Simulation summary

1. Pd5Sn2 intermetallic (Ibam): PET-OMAD-S (machine-learned potential) lowest optical-branch frequency at the BZ center (negative for an imaginary mode) -27.36 1/cm
2. lanthanum iron gallium germanide (La3FeGa3Ge2) (P-62m): HSE03 DOS within ~0.2 eV of EF 0.343 states/eV per atom
3. Mn4PdNi5 intermetallic (Pmmm): SevenNet-l3i5 (machine-learned potential) (remark: doubtful: it relaxed to a cell whose proportions differ from the given one's by over 8%) bulk modulus 159 GPa
4. Rb2Li4Ac2Bi3Sb (Cm): HSE06 mean Bi–neighbor distance (3 nearest neighbors) 2.841 Å, mean Sb–neighbor distance (3 nearest neighbors) 2.813 Å
5. Mg2SnGe3O6 (Cm): r2SCAN theoretical energy band gap 2.09 eV
6. TiV5W6 (Immm), (001) surface, 13.0 Å film: PBEsol DOS within ~0.2 eV of EF 0.982 states/eV per atom
7. lanthanum bismuth oxide (La3BiO) (R-3m), oxygen-site nitrogen, on 1 of 9 sublattice sites: PBEsol DOS within ~0.4 eV of EF 1.020 states/eV per atom
8. rubidium gold iodide (Rb3AuI2) (I4/mmm), (100) surface, 10.2 Å thick film: PBEsol surface energy γ 0.17 J/m^2
9. RhZn intermetallic, (110)-oriented film, about 10 Å thick, with nickel in place of the outermost rhodium: LDA WF 4.51 eV
10. Pt5S8Se2 (P-3m1), Br substituting for Se, 1 in 6: HSE06+D3(BJ) (remark: doubtful: it includes the strain energy of another functional's geometry) substitution energy 0.92 eV
11. lanthanum lead selenide (La5Pb3Se) (P6_3/mcm): HSE12 DOS within ~0.4 eV of EF 0.483 states/eV per atom
12. Sr6Te3S2Se (C2): HSE06 calculated density 4.405 g/cc, mean nearest-neighbour distance 3.100 Å, a 7.879 Å, lattice constant b 13.63 Å, unit-cell parameter c 7.811 Å, lattice parameter β (conventional cell) 109.0 deg
13. hafnium silicide (Hf5Si3) (P-31m), hafnium-site lanthanum (15-fold site), on 1 of 30 sublattice sites: MACE-MPA-0 (machine-learned potential) substitution energy 1.39 eV
14. ZrRhZnIn intermetallic (F-43m), (110) surface, 9.1 Å thick film: HSE06 theoretical energy band gap 0.00 eV
15. Ba4CaZn intermetallic (P4/mmm), (101) surface, 8.0 Å thick film: AM05 DOS within ~0.2 eV of EF 1.308 states/eV per atom
16. ScGeSb3Te7 (P3m1), neutral antisite germanium on the tellurium sublattice (site 2 of 7), 36-atom host supercell: LDA net μ_spin per cell 0.034 Bohr magnetons, maximum spin magnetic moment on a single atom 0.004 Bohr magnetons